DFT results

The reaction Al* + 3 F* + 2 HNMe2(g) → Al vacancy + AlF(NMe2)2(g) + 2 HF(g) at a top Al atom (originally bonded to 5 F) on α-AlF3(11-20) (1.39 nm² cell) was studied in HSE06-D3(BJ)//r2SCAN+rVV10 (remark: r2SCAN+rVV10 missed its lab check on which materials etch), where its overall energy of reaction per atom etched equals 5.79 eV.
Within ωB97M-V//r2SCAN+rVV10, the reaction Hf* + 4 F* + 3 CH3SH(g) → Hf vacancy + HfF(SCH3)3(g) + 3 HF(g) at a top Hf atom (originally bonded to 6 F; already out on the surface, 6.3 Å from its lattice site) on fluorinated (-111) facet of m-HfO2 carrying 18.3 F per square nanometre (in a rebuilt form of the surface, 1.31 nm² cell) (remark: r2SCAN+rVV10 missed its lab check on which materials etch; the surface has many rebuilt forms, and lower ones may exist; the surface is metastable, as it has a lower form) is found to have an overall energy of reaction per atom etched of 5.38 eV.